Calculated properties

According to transition-state theory on r2SCAN+rVV10 (no better than guessing on published processes), the initial uptake of bis(ethylbenzene)molybdenum after the inhibitor acetic acid (100 Pa; a layer with a one-molecule gap in each cell wherever it stays) on pristine TiN(100) against an amorphous SiO2 surface carrying 4.1 OH groups per nm² (at 10 Pa precursor) (remark: this method missed its lab check on sticking probabilities; first steps on ideal surfaces, not a film's selectivity; one patch of a glass that a learned potential made; the slab has a lower form; this approach missed its lab check on selectivity; uptake on SiO2 is rough; uptake on TiN(100) is rough) has a log₁₀ of the uptake-rate ratio of TiN(100) to SiO2 at 150 °C of -5.7 and a log₁₀ of the uptake-rate ratio of TiN(100) to SiO2 at 250 °C of -5.2.